crystal; space group; case; method; remark; result
HfMoSi; P31m; substitutional W impurity at the Mo site, 1/9 substitution; DFT (r2SCAN); -; electronic density of states near the Fermi level (within about 0.4 eV) 0.823 states/eV per atom
beta-Ti3Au; -; substitutional Zr impurity at the Au site, doped with 25% zirconium; DFT-LDA; -; electronic density of states near the Fermi level (within about 0.4 eV) 1.222 states/eV per atom
Ru5Ir; P-62m; -; r2SCAN+SOC; -; electronic density of states near the Fermi level (within about 0.4 eV) 0.798 states/eV per atom
Hf3Zr2CN4; R3m; neutral Zr monovacancy (site 1 of 2), simulation box of 30 atoms; DFT (PBEsol); -; electronic density of states near the Fermi level (within about 0.4 eV) 0.242 states/eV per atom
LaScNi4; F-43m; substitutional Hf impurity at the Sc site, 1/4 substitution; DFT (r2SCAN); -; electronic density of states near the Fermi level (within about 0.4 eV) 0.660 states/eV per atom
Ti4AgC3; P63/mmc; Cu substituting for Ag, 16.7% Cu; DFT (r2SCAN); -; electronic density of states near the Fermi level (within about 0.4 eV) 0.434 states/eV per atom
Sc2Ir5B2Si; P4/mbm; neutral Sc-on-Ir antisite defect (4-fold site), simulation box of 40 atoms; DFT-LDA; -; electronic density of states near the Fermi level (within about 0.4 eV) 0.288 states/eV per atom
Ti3Ir4In; P4/mmm; neutral Ti monovacancy (site 2 of 3), simulation box of 32 atoms; r2SCAN+SOC; -; electronic density of states near the Fermi level (within about 0.4 eV) 0.480 states/eV per atom
A15 Cr3Si; -; -; r2SCAN+SOC; -; electronic density of states near the Fermi level (within about 0.4 eV) 0.648 states/eV per atom
BaLaTi2O6; P4/mmm; neutral Ti monovacancy, simulation box of 30 atoms; hybrid DFT (HSE06); -; electronic density of states near the Fermi level (within about 0.4 eV) 0.292 states/eV per atom
Co3N; P6322; Zn substituting for Co, 1 in 18; DFT (PBEsol); -; "electronic density of states near the Fermi level (within about 0.4 eV) 1.195 states/eV per atom; spin polarization near EF -40.19 %; net spin magnetic moment per cell 12.28 μ_B; maximum spin magnetic moment on a single atom 0.901 μ_B"
Sr2MgAu4Ge3; P-4m2; substitutional Ni impurity at the Au site (site 1 of 3), 1/16 substitution; DFT (PBEsol); -; electronic density of states near the Fermi level (within about 0.4 eV) 0.424 states/eV per atom
Ce4Rh12Si; Im-3m; neutral Rh-on-Ce antisite, 34-atom cell; DFT-LDA; -; electronic density of states near the Fermi level (within about 0.4 eV) 1.126 states/eV per atom
Ba2Rh3IrSn4; P-4m2; substitutional Cd impurity at the Sn site (site 2 of 3), 1/16 substitution; DFT (PBEsol); -; electronic density of states near the Fermi level (within about 0.4 eV) 0.597 states/eV per atom
Sn2Ag3AuIn2Bi2; P3m1; -; DFT (r2SCAN); -; electronic density of states near the Fermi level (within about 0.4 eV) 0.377 states/eV per atom
TaSnSSe3; P3m1; neutral Sn-on-Ta antisite defect, simulation box of 24 atoms; rev-vdW-DF2; -; electronic density of states near the Fermi level (within about 0.4 eV) 0.260 states/eV per atom
Fe4Pt3Ni; P4/mmm; substitutional Cu impurity at the Pt site (site 2 of 2), doped with 16.7% copper; DFT (PBEsol); -; "electronic density of states near the Fermi level (within about 0.4 eV) 0.784 states/eV per atom; spin polarization near EF -44.78 %; net spin magnetic moment per cell 25.09 μ_B; maximum spin magnetic moment on a single atom 2.802 μ_B"
PdZn7; Fm-3m; -; vdW-DF2; -; electronic density of states near the Fermi level (within about 0.4 eV) 0.286 states/eV per atom
TaNbCAs; P-6m2; substitutional Ga impurity at the As site (next to 6 Nb), 1/8 substitution; r2SCAN+rVV10; -; electronic density of states near the Fermi level (within about 0.4 eV) 0.301 states/eV per atom
Mn5Ga6; Immm; -; HSE12; -; "electronic density of states near the Fermi level (within about 0.4 eV) 0.284 states/eV per atom; spin polarization near EF -22.90 %; maximum spin magnetic moment on a single atom 3.973 μ_B"
ordered BaIn2.5Ga1.5; P-4m2; neutral Ga self-interstitial, simulation box of 30 atoms; DFT (r2SCAN); -; electronic density of states near the Fermi level (within about 0.4 eV) 0.294 states/eV per atom
Hf3Te2; I4/mmm; B substituting for Te, 25% B; optPBE-vdW; -; electronic density of states near the Fermi level (within about 0.4 eV) 0.584 states/eV per atom
Sr2Au2Al; C2/m; neutral Sr monovacancy (8-fold site), simulation box of 30 atoms; DFT (PBEsol); -; electronic density of states near the Fermi level (within about 0.4 eV) 0.611 states/eV per atom
Sc2Zr3Zn2; R3m; -; hybrid DFT (HSE06); doubtful: the average over energy may be far from the value at the Fermi level itself, and can even change the other way; electronic density of states near the Fermi level (within about 0.4 eV) 0.460 states/eV per atom
Mg4Pt3; R-3m; -; DFT (PBEsol); -; electronic density of states near the Fermi level (within about 0.4 eV) 0.320 states/eV per atom
Sr3MgY3S8; R-3m; neutral C interstitial, 30-atom cell; r2SCAN+D3(BJ)-ATM; -; electronic density of states near the Fermi level (within about 0.4 eV) 0.156 states/eV per atom
CuFeSb; R-3m; substitutional Co impurity at the Fe site, 1/8 substitution; DFT (r2SCAN); -; "electronic density of states near the Fermi level (within about 0.4 eV) 0.588 states/eV per atom; spin polarization near EF -32.39 %; net spin magnetic moment per cell 15.34 μ_B; maximum spin magnetic moment on a single atom 2.416 μ_B"
ordered Hf0.2Zr0.6Ti0.2N; I4mm; -; DFT-LDA; -; electronic density of states near the Fermi level (within about 0.4 eV) 0.370 states/eV per atom
WAl5; P6322; substitutional Ir impurity at the W site, 1/8 substitution; HISS; -; electronic density of states near the Fermi level (within about 0.4 eV) 0.171 states/eV per atom
MgLaCuGa; F-43m; -; optPBE-vdW; -; electronic density of states near the Fermi level (within about 0.4 eV) 0.448 states/eV per atom
Nb3Te4; P63/m; substitutional Cl impurity at the Te site (6-fold site), 1/16 substitution; DFT (r2SCAN); -; electronic density of states near the Fermi level (within about 0.4 eV) 0.378 states/eV per atom
SrPd3Si; C2/m; substitutional Ag impurity at the Pd site (12-fold site), 1/18 substitution; DFT (r2SCAN); -; electronic density of states near the Fermi level (within about 0.4 eV) 0.395 states/eV per atom